Simulation summary

- W3Nb3Ta4 (Amm2, orthorhombic): r2SCAN+SOC density of states within about 0.4 eV of the Fermi level 0.971 states/eV per atom
- Mg2Cd3HgTe6 (P-4m2): DFT (r2SCAN) lattice constant a 4.629 Å, lattice constant c 19.49 Å